We ran DFT-r2SCAN on P_C at the C core of the 90° Shockley partial dislocation in SiC (F-43m, cubic) (Burgers vector 1/6⟨112⟩, line along ⟨110⟩, glide plane (111), core structure: glide set, with the double-period reconstruction, one defect per 12.3 Å of line) (remark: this method missed its lab check in Si) and found that its E_b to the dislocation (E_b > 0 attractive), E_F − E_VBM = 0.52 eV is 1.78 eV and its E_b to the dislocation (E_b > 0 attractive), E_F − E_VBM = 1.72 eV is 1.78 eV.